Computed values

[r2SCAN] Ga7P3As2Sb2 (P1): cell length a = 4.036 angstrom, unit-cell parameter b = 9.017 angstrom, cell length c = 9.880 angstrom